{"compound": "Rb2KCu3Cl6", "space_group": "C2/m", "method": "HISS", "remark": "doubtful: it includes the strain energy of another functional's geometry", "KCuCl2–RbCuCl2 mixing energy (R-3m endmembers as reference) [meV/atom]": 0.379}